HSE06 predicts that the (101) surface of Ca5Zn4Ga (space group P4/mmm) (3.5 Å film) (remark: doubtful) has a N(E) within ~0.2 eV of EF of 0.696 states/eV per atom. TASK predicts that a sheet of Bi2OS2 (space group C2/m) (1 layer) has an ionization energy of 5.46 eV.